Simulation summary

With a fit to the RPA's screening (on r2SCAN's bands), we obtain for chalcopyrite cadmium silicon arsenide an inverse screening length μ of 1.20 Å⁻¹.